DFT results

cubic MgIr2S4 (Fd-3m) | hybrid DFT (HSE06) | computed band gap: 2.26 eV